Simulation summary

When a neutral sulfur-on-tin antisite in S3 Sn1 Te1 V1 in P3m1 (24-atom host supercell) is calculated with PBEsol+DMFT, the largest lasting magnetic moment of any d shell in the paramagnetic regime is 1.224 μB and the maximum short-time (τ = 0) d-shell moment is 2.129 μB.
When L12 Fe3Ga in Pm-3m is calculated with PBEsol+DMFT, the largest lasting magnetic moment of any d shell in the paramagnetic regime is 1.780 μB and the maximum short-time (τ = 0) d-shell moment is 2.325 μB.
When the (110) surface of MnNiSn in F-43m (6.1 Å film) is calculated with PBEsol+DMFT, the largest lasting magnetic moment of any d shell in the paramagnetic regime is 3.830 μB and the maximum short-time (τ = 0) d-shell moment is 3.918 μB.
When ilmenite-type nickel titanium trioxide is calculated with PBEsol+DMFT (remark: not the ground state), the largest lasting magnetic moment of any d shell in the paramagnetic regime is 1.855 μB and the maximum short-time (τ = 0) d-shell moment is 1.899 μB.
When a neutral vacancy on the nickel sublattice in Co5 Fe2 Ni1 in I4/mmm (32-atom host supercell) is calculated with PBEsol+DMFT, the largest lasting magnetic moment of any d shell in the paramagnetic regime is 2.221 μB and the maximum short-time (τ = 0) d-shell moment is 2.586 μB.
When Bi substituting for Ta in TaCo2Al in Fm-3m (1 in 8) is calculated with PBEsol+DMFT, the largest lasting magnetic moment of any d shell in the paramagnetic regime is 0.541 μB and the maximum short-time (τ = 0) d-shell moment is 1.469 μB.
We ran PBEsol+DMFT on Bi1 In3 Ni2 in Fmm2 and found that its largest lasting magnetic moment of any d shell in the paramagnetic regime is 0.069 μB, its maximum short-time (τ = 0) d-shell moment is 0.969 μB and its ratio of the quasiparticle effective mass to the band mass is 1.202.
When a substitutional molybdenum impurity at the germanium site in clinoenstatite-type magnesium metagermanate (1 of 8 replaced) is calculated with PBEsol+DMFT, the largest lasting magnetic moment of any d shell in the paramagnetic regime is 1.788 μB and the maximum short-time (τ = 0) d-shell moment is 2.141 μB.